Simulation summary

With HSE06 hybrid DFT, we obtain for RaAg2SiS4 in I222 (+3.6% shear strain between [010] and [001]) a calculated band gap Eg of 2.05 eV.
Calculations on TiMoSe2Te2 in C2/m with DFT-LDA yield a calculated band gap Eg of 0.00 eV.
With r2SCAN meta-GGA, we obtain for AgPd2NiMg4 in R-3m a calculated band gap Eg of 0.00 eV.
With HSE12, we obtain for Hf3TiRh4Si4 in Pm a calculated band gap Eg of 0.00 eV.
Calculations on PbZn3S2Se2 in Cmm2 with SOGGA11-X yield a calculated band gap Eg of 3.21 eV.
Calculations on AgSr2Sb in Fm-3m with DFT (PBEsol) (remark: doubtful: the gap is so narrow that the bands may be crossed or inverted) yield a calculated band gap Eg of 0.05 eV.
Calculations on CuCo5Ag2 in Cmmm with HSE06 hybrid DFT yield a calculated band gap Eg of 0.00 eV.
Calculations on PdTa4 in I4/m (at 5 GPa) with HSE06 hybrid DFT yield a calculated band gap Eg of 0.00 eV.
With HSE06 hybrid DFT, we obtain for VTaSi2As2 in P4mm (+3.6% biaxial strain in the (110) plane) a calculated band gap Eg of 0.00 eV.
With r²SCAN+SOC, we obtain for Mo8W2Nb in C2/m (-0.8% biaxial strain in the (010) plane) a calculated band gap Eg of 0.00 eV.
Calculations on MnSe in P-3m1 (+2% biaxial strain in the (0001) plane) with TPSSh yield a calculated band gap Eg of 2.16 eV. Experimentally, unstrained MnSe (NaCl type, Fm-3m) has a band gap of 2.5 eV.
Calculations on MgInSnSb in P4mm with HSE06 hybrid DFT yield a calculated band gap Eg of 0.00 eV.
With optPBE-vdW, we obtain for Al3Co2Fe3 in R3m (at 3 GPa) a calculated band gap Eg of 0.00 eV.
With HSE06 hybrid DFT, we obtain for In3Cu12Fe in P4/mmm (+4.5% uniaxial strain along [100], other dimensions held) a calculated band gap Eg of 0.00 eV.
With evGW0@r²SCAN, we obtain for In3Al2P3Sb2 in Imm2 (+0.5% uniaxial strain along [100]) a calculated band gap Eg of 1.21 eV.
Calculations on CoC4N2H4I2 in Cmmm with SOGGA11 yield a calculated band gap Eg of 0.00 eV.